Computed values

Be3Hg3SeTe5 (P3m1), uniaxial strain ε = -1% along [0001] by HSE -> theoretical band-gap energy 0.49 eV
Pb3SnHgS5 (R3m) by HSE -> theoretical band-gap energy 0.83 eV
Pt2AuTe6 (P-31m) by r²SCAN -> theoretical band-gap energy 0.00 eV
P3Se4 (R-3m) by optB86b-vdW -> theoretical band-gap energy 0.00 eV